Calculated properties

Task: estimate the HSE06+D3 result for Ta₂NbVS₁₀ (tantalum niobium vanadium sulfide) (space group Pm).
Answer: mixing energy relative to Nb₃VS₁₀ and Ta₃VS₁₀ in the Pm structure -0.295 meV per atom